compound; symmetry; system; theory; remark; result
non-crystalline InGaZnO₄ formed by cooling at 270 kelvin per picosecond; -; "O atom (bonded to 2 In and 1 Zn; 2.78 Å from the defect) at two interstitial H from a split H2 (charge 0; as one H on metal and a hydroxyl; the metals nearest to either H are Zn at 1.7 Å, In at 2.1 Å, Zn at 2.5 Å, Zn at 2.5 Å and In at 2.7 Å)"; r²SCAN; "not checked against measurements; a learned potential made the glass; with the core hole its sign may differ"; "initial-state O 1s binding-energy shift (relative to its element's mean in the defect-free film) -0.50 eV; initial-state O 1s binding-energy shift (relative to the same atom without the defect) 0.04 eV"
4H-SiC; -; Mg atom occupying a Si lattice site complexed with the H interstitial, in its lowest form at each charge; HSE06; not checked against measurements; "relaxation volume (charge +1, Fermi level at the valence band top) 9.1 Å³; relaxation volume (charge +1, Fermi level at the conduction band bottom) 9.5 Å³; slope of the formation energy with tensile biaxial strain in the (001) plane (charge +1, Fermi level at the valence band top) -295 meV/%; slope of the formation energy with tensile strain under uniaxial stress along [100] (charge +1, Fermi level at the valence band top, minimum over orientations) -119 meV/%; slope of the formation energy with tensile strain under uniaxial stress along [100] (charge +1, Fermi level at the valence band top, maximum over orientations) -111 meV/%"
bare Ir(111); -; ordered monolayer of the carboxylic acid C13H26O2 (R-COOH → RCOO* + ½ H2, R = dodecyl), 4.49 molecules per nm², 2 per cell; rev-vdW-DF2; not checked against measurements; work function of the uncoated surface 5.78 eV
Ta(110) with 3.3 F/nm² on the terrace; -; etch step *TaF + *F → TaF2(g) (the Ta is an adatom, and takes F from the terrace), 1.23 nm² cell; RPBE//r²SCAN+rVV10; "not checked against measurements; a higher saddle may lie on the way"; reverse barrier (from the adsorbed products) 0.49 eV
alpha-quartz SiO₂; -; N atom occupying an O lattice site complexed with a S atom occupying an O lattice site, charge 0, spin 1/2, about C1 symmetry, nucleus: O with 2 Si at 1.61 to 1.62 Å, 2.62 Å from the atom with the most spin; HSE06; -; "principal ¹⁷O hyperfine value (smallest in size) 3.74 MHz; principal ¹⁷O hyperfine value (middle in size) 3.78 MHz; principal ¹⁷O hyperfine value (largest in size) -17.1 MHz; core-polarization part of the isotropic ¹⁷O hyperfine coupling 5.57 MHz"
polar orthorhombic (Pca21) Hf0.5Zr0.5O2 with Gd on 12.5% of the cation sites and compensating vacancies on 3.12% of the O sites; -; clamped to the polar phase's (111) plane at -2% biaxial strain, in its own lowest orientation, one quasi-random Hf14Zr14Gd4O62 cell; LDA; not checked against measurements; "shortest edge of the pseudocubic cell 5.030 Å; middle edge of the pseudocubic cell 5.064 Å; longest edge of the pseudocubic cell 5.163 Å"
rutile GeO₂; P4₂/mnm, #136; Ga atom occupying a Ge lattice site, charge 0, spin 1/2, about Cs symmetry, nucleus: O with 2 Ge at 1.84 to 1.86 Å and 1 Ga at 1.95 Å, 2.75 Å from the atom with the most spin, mean of 2 alike; HSE06; -; net p spin on the atom (in its PAW sphere) 0.019 electrons
reaction Ti(CH3)Cl3* → Ti(CH2)Cl3* + H* on Al-terminated γ-TiAl(110) precovered with 8.8 CH3 per nm²; -; 1.37 nm² cell; harmonic transition-state theory on RPBE//rev-vdW-DF2; "the surface itself rearranges; the layer has a lower arrangement that the search missed; the search may have missed a lower arrangement of the layer; may include a further rebuilding of the surface; the layer is metastable; only an estimate, as no saddle converged; may be too fast, as any rise to the separated fragments isn't counted; the reactant is unbound in this method, so this means little"; "log10 of the forward rate constant in s⁻¹ (200 °C) 1.0; log10 of the forward rate constant in s⁻¹ (300 °C) 3.1; log10 of the forward rate constant in s⁻¹ (400 °C) 4.6"
gaseous AlMe2(NC4H8); -; name: dimethyl(pyrrolidino)aluminium; G0W0@ωB97X-D3(BJ)//ωB97X-D3(BJ); -; binding energy of occupied level 1 (counted from the highest, with levels of like energy grouped) 8.4 eV
non-crystalline In–Ga–Zn oxide with [In]:[Ga]:[Zn] = 3:1:1; -; mean spectrum of 8 random O atoms, defect-free, quenched sample 6, 1 eV broadening, energy scale calibrated to ZnO's measured peak; LAK with a full core hole on r²SCAN geometries; "such values missed their lab check; a learned potential made the glass"; "onset of the O K-edge absorption (where the cross-section reaches 0.25 Mb) 531.80 eV; centroid of the O K-edge absorption (over 528 to 548 eV) 538.39 eV; peak energy of the O K-edge absorption (1st of 2 peaks) 533.8 eV; peak energy of the O K-edge absorption (2nd of 2 peaks) 538.2 eV"
the gas-phase protolysis Si(CH3)4 + HI → SiI(CH3)3 + CH4; -; -; transition-state theory with Eckart tunneling on r²SCAN-D4//ωB97X-D3(BJ); the same calculation in ωB97M-V missed its lab check on rates; "log10 of the rate constant in cm³ molecule⁻¹ s⁻¹ (100 °C, high-pressure limit) -30.4; log10 of the rate constant in cm³ molecule⁻¹ s⁻¹ (200 °C, high-pressure limit) -26.7; log10 of the rate constant in cm³ molecule⁻¹ s⁻¹ (300 °C, high-pressure limit) -24.2; log10 of the rate constant in cm³ molecule⁻¹ s⁻¹ (400 °C, high-pressure limit) -22.5"
non-crystalline In–Ga–Zn oxide with [In]:[Ga]:[Zn] = 1:1:4; -; "O atom (bonded to 1 Ga and 2 Zn; 3.66 Å from the defect) at interstitial H (charge -1; as a hydroxyl; nearest metals Zn at 2.5 Å, Zn at 2.5 Å, In at 2.7 Å, Zn at 2.7 Å and Zn at 2.8 Å)"; HSE06 on r²SCAN geometries; "such values missed their lab check; a learned potential made the glass; metals trap two of the electrons, and in HSE06 such forms are almost never as stable as charge +1; includes a lasting rearrangement of the glass"; quadrupole coupling C_Q of ¹⁷O 4.04 MHz